Computed values

Q: What does r2SCAN+rVV10 give for BaRbBr3 in R3c, rhombohedral?
A: The density is 3.53 g/cm³, the energy above competing phases is 84 meV/atom and the cohesive energy is 3.75 eV/atom.

Q: What does r2SCAN give for zinc-blende ZnS in F-43m?
A: The density is 4.13 g/cm³, the energy above competing phases is -599 meV/atom and the cohesive energy is 3.19 eV/atom.
Experimentally, ZnS (F-43m) has a density of 4.08 g/cm³ (zincblende, theoretical (fully dense)) and a cohesive energy of 609 kJ/mol (zinc blende).